First-principles data

aqueous [Fe(C4H2O4)(H2O)4]⁺, octahedral, sextet, ligand bound by 2 carboxyl O; ligand, in any protonation state: maleate; B3LYP-D4/C-PCM with 12 explicit outer waters; mean bond length from Fe to the ligand's carboxyl O 1.940 Å; mean bond length from Fe to water 2.080 Å; number of hydrogen bonds donated to the outer waters 7; number of hydrogen bonds accepted from the outer waters 4